O3 on CH2CHCH2-precovered Rh(211) (2.8 CH2CHCH2/nm²), lateral cell area: 1.07 nm² | rev-vdW-DF2 (remark: an adsorbed state may be short-lived; it may split as it lands) | minimum bond length from adsorbed-species oxygen to surface rhodium 1.99 Å | longest O–O bond in the adsorbed species 1.43 Å